Simulation summary

compound  space group  theory  average bond length from Hf to its 11 closest atoms [Å]
orthorhombic Hf₄Zr₂AlAs₂  Amm2, no. 38  DFT (r2SCAN)  3.071